Calculated properties

Compound, System, Method, Remark, Result
initially adsorbate-free Mo(100) slab with F added at an areal density of 20.2 nm⁻², "recoil ejection of F from the surface, kick along the outward normal to the F atom, which has 1 F-Mo bond to the surface and is outermost, 0.79 nm² cell at 0 K, one trajectory after a recoil of 6.081 eV", r2SCAN molecular dynamics, -, maximum attractive force on the departing F atom 3.46 eV/Å; upward shift of the fluorine atom where the force is largest 0.62 angstrom; polar angle of the outgoing velocity as the F comes free 29 °; lateral translational energy of F upon detachment from the surface 0.33 eV; slab KE as F clears the surface 0.39 eV; largest displacement of any substrate atom when the fluorine atom breaks free of the surface 0.28 angstrom
Li on W's site in amorphous Ni55W45, mean over sites, RPBE on r2SCAN geometries, not checked against measurements; a learned potential made the glass; only 1 site gave a value; sites were chosen for an easy hop of the host's atom, binding energy to a neighboring W vacancy (positive = attractive) 0.11 eV; E_m into a neighbouring V_W 0.19 eV